| Compound | Symmetry | Case | Theory | Result | experiment |
|---|---|---|---|---|---|
| CuInSb | P21/m | - | GGA-PBEsol | density 7.751 g/cm3; nearest-neighbor distance averaged over all atoms 2.665 angstrom; cell length a 5.006 angstrom; b-axis lattice constant 4.029 angstrom; length of lattice vector c 6.378 angstrom; cell angle beta (conventional cell) 91.46 degrees | - |
| PtZnTiMg | F-43m, No. 216 | - | r²SCAN | density 8.904 g/cm3; nearest-neighbor distance averaged over all atoms 2.721 angstrom; cell length a 6.284 angstrom; mean bond length between the Zn site and its 12 nearest neighbours 2.861 angstrom | - |
| AlTa2C MAX phase | - | - | r²SCAN | density 11.67 g/cm3; nearest-neighbor distance averaged over all atoms 2.344 angstrom; cell length a 3.074 angstrom; length of lattice vector c 13.93 angstrom; mean bond length between the Ta site and its 3 nearest neighbours 2.176 angstrom | density 11.82 g/cm³, a = 3.07, c = 13.8 Å (MAX phase) |
| Mg6CuAl | Amm2 | - | r²SCAN | density 2.509 g/cm3; nearest-neighbor distance averaged over all atoms 2.968 angstrom; cell length a 4.874 angstrom; b-axis lattice constant 6.126 angstrom; length of lattice vector c 10.48 angstrom; mean bond length between the Cu site and its 12 nearest neighbours 3.009 angstrom | - |
| Li2YGaTe4 | I-4 | - | r²SCAN | density 4.206 g/cm3; nearest-neighbor distance averaged over all atoms 2.720 angstrom; cell length a 6.497 angstrom; length of lattice vector c 12.78 angstrom; mean bond length between the Y site and its 4 nearest neighbours 2.951 angstrom | - |
| AgIr2 | I4/mmm, No. 139 | - | r²SCAN | density 17.79 g/cm3; nearest-neighbor distance averaged over all atoms 2.653 angstrom; cell length a 2.740 angstrom; length of lattice vector c 12.24 angstrom; mean bond length between the Ag site and its 12 nearest neighbours 2.861 angstrom | - |
| selenious anhydride (SeO2) | C2/c, No. 15 | - | rVV10 | density 3.933 g/cm3; nearest-neighbor distance averaged over all atoms 1.781 angstrom; cell length a 6.755 angstrom; b-axis lattice constant 5.504 angstrom; length of lattice vector c 5.118 angstrom; cell angle beta (conventional cell) 99.96 degrees | SeO2 (downeyite, P42/mbc): density 4.161 g/cm³ (X-ray) |
| ordered CaSe0.8Te0.2 | I4/m, No. 87 | - | r²SCAN | density 3.901 g/cm3; nearest-neighbor distance averaged over all atoms 2.943 angstrom; cell length a 9.525 angstrom; length of lattice vector c 6.043 angstrom; mean bond length between the Ca site and its 6 nearest neighbours 3.016 angstrom | - |
| vanadium metal (V) | Im-3m, No. 229 | started as R-3m | r²SCAN | density 6.347 g/cm3; nearest-neighbor distance averaged over all atoms 2.587 angstrom; cell length a 2.987 angstrom; shortest V–X distance (X any atom) 2.587 angstrom | density 6 g/cm³ (bc cubic, 293 K), a = 3.03 Å (bcc) |
| AgLiNaAs | F-43m, No. 216 | - | GGA-PBEsol | density 5.144 g/cm3; nearest-neighbor distance averaged over all atoms 2.815 angstrom; cell length a 6.501 angstrom; mean bond length between the As site and its 8 nearest neighbours 2.815 angstrom | - |
| CsAgPbF6 | P312 | - | r²SCAN | density 4.602 g/cm3; nearest-neighbor distance averaged over all atoms 2.227 angstrom; cell length a 6.153 angstrom; length of lattice vector c 6.184 angstrom; mean bond length between the Ag site and its 6 nearest neighbours 2.460 angstrom | - |
| SnHgK2Te4 | I-42m, No. 121 | - | GGA-PBEsol | density 5.688 g/cm3; nearest-neighbor distance averaged over all atoms 3.000 angstrom; cell length a 8.542 angstrom; length of lattice vector c 7.265 angstrom; mean bond length between the K site and its 10 nearest neighbours 3.626 angstrom | a = 8.58, c = 7.358 Å (tetragonal, single crystal) |
| YSrSi | P4/nmm, No. 129 | - | GGA-PBEsol | density 3.854 g/cm3; nearest-neighbor distance averaged over all atoms 3.030 angstrom; cell length a 4.781 angstrom; length of lattice vector c 7.712 angstrom; mean bond length between the Si site and its 5 nearest neighbours 2.992 angstrom | - |
| InNaRb2I2Cl2 | P2/m, No. 10 | - | HSE | density 3.308 g/cm3; nearest-neighbor distance averaged over all atoms 3.280 angstrom; cell length a 8.498 angstrom; b-axis lattice constant 4.678 angstrom; length of lattice vector c 8.583 angstrom; cell angle beta (conventional cell) 111.3 degrees | - |
| Hf2Al3YN4 | Cm, No. 8 | - | r2SCAN+D3(BJ) | density 7.574 g/cm3; nearest-neighbor distance averaged over all atoms 2.116 angstrom; cell length a 15.49 angstrom; b-axis lattice constant 3.102 angstrom; length of lattice vector c 5.351 angstrom; cell angle beta (conventional cell) 96.39 degrees | - |
| lead monoselenide (PbSe) | P6_3mc, No. 186 | - | r2SCAN+rVV10 | density 7.453 g/cm3; nearest-neighbor distance averaged over all atoms 2.801 angstrom; cell length a 4.119 angstrom; length of lattice vector c 17.36 angstrom; mean bond length between the Pb site and its 3 nearest neighbours 2.801 angstrom | PbSe (clausthalite, Fm-3m): density 8.269 g/cm³ (X-ray) |
| SnZnCu2Se3S | Cm, No. 8 | - | r²SCAN | density 5.417 g/cm3; nearest-neighbor distance averaged over all atoms 2.362 angstrom; cell length a 7.919 angstrom; b-axis lattice constant 7.964 angstrom; length of lattice vector c 6.886 angstrom; cell angle beta (conventional cell) 125.0 degrees | - |
| SnPb2Cd2S5 | R3m, No. 160 | - | GGA-PBEsol | density 6.689 g/cm3; nearest-neighbor distance averaged over all atoms 2.795 angstrom; cell length a 4.017 angstrom; length of lattice vector c 48.94 angstrom; mean bond length between the Cd site and its 6 nearest neighbours 2.733 angstrom | - |
| Cu4Ca4SbAs3 | I4mm, No. 107 | - | r²SCAN | density 5.185 g/cm3; nearest-neighbor distance averaged over all atoms 2.720 angstrom; cell length a 5.994 angstrom; length of lattice vector c 13.57 angstrom; average nearest-neighbor distance around As (CN = 4) 2.576 angstrom; average nearest-neighbor distance around Sb (CN = 4) 2.731 angstrom | - |
| AgCa2 | I4/mcm, No. 140 | - | r²SCAN | density 3.357 g/cm3; nearest-neighbor distance averaged over all atoms 3.227 angstrom; average nearest-neighbor distance around Ag (CN = 10) 3.239 angstrom | - |
| PbRh4Mg4Si3 | I4mm, No. 107 | - | r²SCAN | density 6.393 g/cm3; nearest-neighbor distance averaged over all atoms 2.578 angstrom; cell length a 5.758 angstrom; length of lattice vector c 12.54 angstrom; average distance from the Mg site to the atoms in its nearest-neighbour shell 2.884 angstrom | - |
| L12 Pd3Mn | - | - | r²SCAN | density 10.46 g/cm3; nearest-neighbor distance averaged over all atoms 2.759 angstrom; cell length a 3.902 angstrom; mean bond length between the Pd site and its 12 nearest neighbours 2.759 angstrom | - |
| KPt2As2 | I4/mmm | - | r²SCAN | density 8.330 g/cm3; nearest-neighbor distance averaged over all atoms 2.711 angstrom; cell length a 4.378 angstrom; length of lattice vector c 12.04 angstrom; mean bond length between the Pt site and its 4 nearest neighbours 2.490 angstrom | - |
| Ag3LiPd4Zr4 | Imm2, No. 44 | - | r²SCAN | density 8.716 g/cm3; nearest-neighbor distance averaged over all atoms 2.782 angstrom; cell length a 4.941 angstrom; b-axis lattice constant 9.877 angstrom; length of lattice vector c 8.753 angstrom; average nearest-neighbor distance around Ag (CN = 10) 2.898 angstrom | - |